First-principles data

tetragonal Rh₂PdAl₃ (space group P4/mmm) | r2SCAN meta-GGA | density of states N(E) averaged over approximately E_F ± 0.4 eV 0.318 states/eV per atom